{"compound": "a-InGaZnO4 obtained at a quenching rate of 3 K ps⁻¹", "system": "O atom (bonded to 2 In and 1 Zn; 3.16 Å from the defect) at interstitial H (charge -1; as a hydroxyl; nearest metals Ga at 2.5 Å, Zn at 2.5 Å, In at 2.6 Å, In at 2.6 Å and Zn at 3.3 Å)", "method": "r²SCAN", "remark": "not checked against measurements; a learned potential made the glass; it may ionize in a larger cell; metals trap two of the electrons, and in HSE06 such forms are almost never as stable as charge +1; without the cell's charged background, about 0.2 eV higher per unit of positive charge; with the core hole its sign may differ", "ΔEB(O 1s, initial state) with respect to the pristine-film O average [eV]": -0.82, "initial-state O 1s core-level binding energy shift relative to the same atom in the defect-free structure [eV]": -0.36}